{"compound": "4H-SiC", "system": "magnesium substitutional on silicon, 4H polytype, charge -1, spin 1/2, on the quasi-cubic site of Si, about Cs symmetry, nucleus: C with 4 Si at 1.87 to 1.90 Å, 5.92 Å from the atom with the most spin, mean of 2 alike", "method": "HSE06", "A_iso(¹³C) [MHz]": 2.08, "dipolar part of the ¹³C hyperfine interaction, (A∥ − A_iso)/2 [MHz]": 2.63, "atomic spin population (Voronoi partitioning) [electrons]": 0.021, "integrated p spin density inside the atomic PAW sphere [electrons]": 0.014}